Simulation summary

formula	symmetry	method	result
UNpCl6	R-3	r²SCAN+U	E_hull 93 meV atom⁻¹; mass density 4.50 g/cc
BaInAs	P3m1, No. 156	r²SCAN+rVV10	E_hull 113 meV atom⁻¹; atomization energy per atom 3.55 eV per atom; mass density 5.59 g/cc